Calculated properties

Calculations on AlCl3 adsorbed on TiN(111) with a full monolayer of O at the next N lattice sites and 1/3 ML H bonded to the O (undissociated, 1.08 molecules/nm²) with vdW-DF2 (remark: not checked against measurements; an idealized termination) yield an Ead referenced to 0.5 Al2Cl6 of -1.57 eV.
With ωB97M-V//r²SCAN+rVV10, we obtain for AlMe3 adsorbed on amorphous HfO2 with 6.7 OH per nm² (undissociated, 0.84 molecules/nm²) (remark: not checked against measurements; one small patch, and a learned potential made the glass; a bond of the surface opens) a binding energy relative to ½ Al2Me6(g) (negative = more stable than the free dimer) of -1.17 eV.
With HSE06-D3(BJ) on r²SCAN+rVV10 geometries, we obtain for one Ar atom on free-standing monolayer 1H-WS2 with two S vacancies, one in each face and as close as they can be (remark: r2SCAN+rVV10 missed its lab check on the few such cases measured) an energy of physisorption (negative if energetically favourable) of -0.186 eV.
With HSE06-D3//r²SCAN+rVV10, we obtain for AlMe2Cl adsorbed on fluorinated rutile TiO2(110), with 5.2 terminal F and 5.2 bridging F per nm² (undissociated, 0.87 molecules/nm²) (remark: not checked against measurements; its spin isn't that in which it was relaxed; the program warned about an electronic state; the gap nearly closes, so it's sensitive to the cell and method; depends on the slab's thickness; the surface is metastable, as it has a lower form; at best metastable, as a reacted form is lower in r2SCAN+rVV10) an E(adsorbate/surface) − E(surface) − ½E([AlMe2Cl]2) of -0.18 eV.
With r²SCAN+rVV10, we obtain for AlCl3 adsorbed on bare Ag(111) (coverage 0.87 per nm², intact) (remark: this method missed its lab check) an Ead referenced to 0.5 Al2Cl6 of -0.65 eV.
Calculations on AlCl3 adsorbed on bare W(110) (coverage 0.88 per nm², intact) with r²SCAN+rVV10 (remark: this method missed its lab check; at best metastable, as a reacted form is lower in r2SCAN+rVV10) yield an Ead referenced to 0.5 Al2Cl6 of -1.99 eV.
With r²SCAN+rVV10 on rescaled rev-vdW-DF2 geometries, we obtain for N_ad on NiSi(111) (mixed Ni/Si termination) (axes b < a < c, 1.3 N atoms/nm², most stable site) (remark: the same calculation in rev-vdW-DF2 missed its lab check on pure metals) a nitrogen adsorption energy ΔE_ads referenced to NH3(g) − 3/2 H2(g) (negative values are exothermic) of 0.15 eV.
With rev-vdW-DF2//r²SCAN+rVV10, we obtain for DMAC on Si(111) with every top-layer Si atom capped by one H (undissociated, 0.87 molecules/nm²) (remark: not checked against measurements) an E(adsorbate/surface) − E(surface) − ½E([AlMe2Cl]2) of 0.18 eV.